Simulation summary

compound; space group; case; method; result
Sr2MgIr4Sb3; P-4m2; substitutional tin on the antimony site (5-fold site), 1 out of 12; r2SCAN+SOC; DOS near EF (about ±0.4 eV) 0.473 states/eV per atom
Sc2HfZr4Ti; P4/mmm; neutral Sc vacancy (next to 4 Hf and 8 Zr), 32-atom cell; GGA-PBEsol; DOS near EF (about ±0.4 eV) 1.435 states/eV per atom
TaMn2S6; -; substitutional selenium on the sulfur site (next to 2 Mn and 1 Ta) in a sheet, 1 out of 18; r²SCAN; "DOS near EF (about ±0.4 eV) 0.287 states/eV per atom; degree of spin polarisation around EF -58.73 %; net spin magnetization integrated over the cell 15.5 μ_B; maximum spin magnetic moment on a single atom 2.881 μ_B"
BaRhAl6; P4/mmm; neutral barium vacancy, cell size N_atoms = 32; DFT-LDA; DOS near EF (about ±0.4 eV) 0.427 states/eV per atom
Mg3NiIn3Ge2; P31m; -; r²SCAN; DOS near EF (about ±0.4 eV) 0.250 states/eV per atom
TaMo15; Pm-3m; neutral molybdenum vacancy (site 3 of 4), cell size N_atoms = 32; GGA-PBEsol; DOS near EF (about ±0.4 eV) 0.619 states/eV per atom
MgHfZn2; Fm-3m; substitutional gallium on the zinc site, 1 out of 16; HSE; DOS near EF (about ±0.4 eV) 0.308 states/eV per atom
La6CuSe5; C2/m; neutral lanthanum vacancy (site 2 of 2), cell size N_atoms = 36; HSE; DOS near EF (about ±0.4 eV) 0.488 states/eV per atom
Sr3Pd4Bi2Sb2; P-3m1; neutral palladium vacancy (8-fold site), cell size N_atoms = 44; GGA-PBEsol; DOS near EF (about ±0.4 eV) 0.418 states/eV per atom
TiClI2; Ama2; neutral chlorine vacancy, cell size N_atoms = 32; r2SCAN+D3(BJ); "DOS near EF (about ±0.4 eV) 0.402 states/eV per atom; degree of spin polarisation around EF 87.78 %; net spin magnetization integrated over the cell 9 μ_B; maximum spin magnetic moment on a single atom 1.060 μ_B"
TaNbWAl9; Fmm2; substitutional zinc on the aluminum site (next to 8 Al, 2 Nb, 1 Ta and 1 W), 1 out of 27; HSE; DOS near EF (about ±0.4 eV) 0.199 states/eV per atom
Hf3NbCo8; R3m; neutral antisite cobalt on the hafnium sublattice (next to 12 Co, 3 Hf and 1 Nb), cell size N_atoms = 36; r2SCAN+rVV10; "DOS near EF (about ±0.4 eV) 0.945 states/eV per atom; degree of spin polarisation around EF -22.92 %; net spin magnetization integrated over the cell 28.85 μ_B; maximum spin magnetic moment on a single atom 1.732 μ_B"
BaCaZn2Ga2; P-3m1; -; GGA-PBEsol; DOS near EF (about ±0.4 eV) 0.519 states/eV per atom
Ca2RhZn3; R-3m; -; WC; DOS near EF (about ±0.4 eV) 0.597 states/eV per atom
BaSrFe2O6; P4/mmm; neutral barium vacancy, cell size N_atoms = 40; GGA-PBEsol; "DOS near EF (about ±0.4 eV) 0.343 states/eV per atom; degree of spin polarisation around EF -21.98 %; maximum spin magnetic moment on a single atom 2.724 μ_B"
Hf3ZrC4; Pm-3m; -; GGA-PBEsol; DOS near EF (about ±0.4 eV) 0.146 states/eV per atom